Calculated properties

At the harmonic transition-state theory on RPBE//rev-vdW-DF2 level, the conversion of adsorbed Ru(chd) plus adsorbed O into adsorbed Ru plus adsorbed cyclo[CH(O)CH$_{2}$CH$_{2}$CHCHCH] on ruthenium (10-11) (chd: 1,3-cyclohexadiene) (remark: an adsorbate's ring lies on the surface, and has nearly left its metal; the saddle is only one stage's, and another may be higher; DFT didn't follow the whole path) shows a log10 k$_{fwd}$ (s⁻¹ per site, unit coverages) at 200 °C of -10.8, a log10 k$_{fwd}$ (s⁻¹ per site, unit coverages) at 300 °C of -6.8 and a log10 k$_{fwd}$ (s⁻¹ per site, unit coverages) at 400 °C of -4.0.
At the TASK on r2SCAN geometries level, Tl-substituted 3C-SiC (F-43m, 1.56% of the C sublattice, dopant concentration 7.6×10²⁰ cm⁻³) (non-SOC calculation, ordered array of neutral impurities, host at its undoped r2SCAN lattice constants) (remark: not checked against measurements) shows a net magnetisation per impurity atom of 1.02 Bohr magnetons, a magnetic moment of the thallium atom of 0.23 Bohr magnetons and a magnetic moment on the atoms neighboring Tl of 0.19 Bohr magnetons.
According to r2SCAN+rVV10, the reaction Si-C + H2S → Si-SH + H-C of one molecule with one Si-C bond in non-crystalline silicon oxycarbide containing 9 atom % C but no H (simulation cell Si$_{42}$C$_{10}$O$_{64}$) (at one 1.94 Å bond picked for a low transition state, with the attacked Si bonded to 3 O and 1 C, and the leaving C to 4 Si at angles of 106°, 110° and 114° to the bond, in the product) (remark: the glass is a bond-switching model) has a leaving-group distance d(Si–C_lg) at the attacked Si of 3.31 Å, a Si···S separation of the attacked centre and the guest molecule's S of 2.10 Å, a distance between the S of the molecule and the transferred H of 2.86 Å and a separation between the departing carbon and the hydrogen being transferred of 1.09 Å.
According to HSE06 (relaxed in HSE06), H_i defect in amorphous In-Ga-Zn oxide, cation ratio In:Ga:Zn = 5:1:6 (structure 6, 162 atoms per cell) (remark: a learned potential made the glass; the activation energy is too high, to judge by measurements) has a long-range diffusion barrier relative to the most stable site, q = +1 of 1.02 eV.
According to rev-vdW-DF2, the band of the antisymmetric Hf-O stretch of OH bonded to two Hf (mixed with the Hf-O stretch of O bonded to two Hf; the lower in wavenumber of 2 such; 2 modes per cell) at the reacting site after the step O-HfCl3* + H2O → O-HfCl2(OH)* + HCl (earlier: HfCl4 binds at O-H and loses Cl as HCl) on amorphous HfO$_{2}$ surface carrying 6.7 × 10¹⁴ OH/cm² (cell covering 1.2 square nanometres) (remark: such values missed their lab check in r2SCAN+rVV10; one small patch, and a learned potential made the glass; the product may have lower forms; less sure, as it couples to atoms that were held) has an intensity-weighted band centre (harmonic) of 420 cm^-1.
According to HSE06, C on Si's site next to Hf on Si's site in alpha-quartz SiO2 (P3221) (charge +1, spin 1/2, about C1 symmetry, nucleus: C with 3 O at 1.25 to 1.30 Å, part of the defect, 2.6 Å from the atom with the most spin) has a principal ¹³C hyperfine coupling constant of smallest magnitude of -1.20 MHz, an intermediate-magnitude principal value of the ¹³C hyperfine tensor of -1.41 MHz, a ¹³C hyperfine tensor eigenvalue with the largest absolute value of 1.83 MHz and a core-polarization contribution to the ¹³C isotropic hyperfine coupling constant of 0.04 MHz.
At the r2SCAN level, B substituting for Si at the Σ9 (221)[1-10] symmetric tilt grain boundary in diamond-cubic Si (most stable site, charge 0, one solute atom per 1.33 nm²) (remark: a carrier is delocalized, so it depends on the cell's size) shows a distance from the B solute to the nearest Si atom of 2.03 Å, a Bader charge of solute B of -1.74 e and a Voronoi volume of the B solute of 14.2 Å³.
According to harmonic transition-state theory on rev-vdW-DF2, SiI$_{3}$OCH(CH$_{3}$)$_{2}$(ads) → CH$_{3}$CH(CH$_{3}$)O(ads) + SiI$_{3}$(ads) on mixed-terminated (Si/Ti) Ti$_{5}$Si$_{3}$(0001) (remark: this method missed its lab check on barriers; the program warned about an electronic state; it probably has a faster way to split; further bonds break past the saddle) has a log10 of the reverse reaction rate per site in s⁻¹ at unit coverages and 300 °C of -10.1 and a base-10 logarithm of the reactive sticking coefficient at 300 °C of 0.0.